Calculated properties

Q: What does revTPSS give for GeSc2 [#164] (remark: doubtful: it includes the strain energy of another functional's geometry)?
A: The formation energy is -0.30 eV per atom.

Q: What does HSE06 give for Cu4In2La [#139] (remark: doubtful: it includes the strain energy of another functional's geometry)?
A: The formation energy is -0.25 eV per atom.

Task: estimate the PBEsol result for ZrTa5Al3C3 [Cm].
Answer: formation energy -0.61 eV per atom

Task: estimate the WC result for Rb2Zn2PAs [P-6m2].
Answer: formation energy -0.42 eV per atom

Q: What does HSE06 give for heazlewoodite (Ni3S2)?
A: The formation energy is -0.39 eV per atom.
Experimentally, Ni3S2 (R32) has a formation enthalpy of -203 kJ/mol (trigonal, 298 K).

Task: estimate the r²SCAN-L result for Ni3W [#223].
Answer: formation energy -0.04 eV per atom

Task: estimate the r²SCAN+rVV10 result for Al8As7N [#216] (remark: doubtful: it includes the strain energy of another functional's geometry).
Answer: formation energy -0.58 eV per atom

Q: What does PBEsol give for SbTe2Tl [#160]?
A: The formation energy is -0.18 eV per atom.

Q: What does rVV10 give for S5SeTi3 [#8]?
A: The formation energy is -1.38 eV per atom.

Task: estimate the r²SCAN+SOC result for Pb2SeTe [C2/m] (remark: doubtful: it includes the strain energy of another functional's geometry).
Answer: formation energy -0.53 eV per atom

Q: What does vdW-DF2 give for As3GaIn4P2 [#160]?
A: The formation energy is -0.22 eV per atom.

Q: What does r²SCAN-L give for B2W [#166]?
A: The formation energy is -0.33 eV per atom.

Task: estimate the HSE06 result for Ca4GeTe5 [#79].
Answer: formation energy -1.46 eV per atom

Task: estimate the r²SCAN+D3(BJ)-ATM result for SrPtSeO6 [P312].
Answer: formation energy -1.38 eV per atom

Q: What does LDA give for Ag4AuNi [#123]?
A: The formation energy is 0.06 eV per atom.

Q: What does PBEsol give for CN2Nb2Ru2 [#44]?
A: The formation energy is -0.29 eV per atom.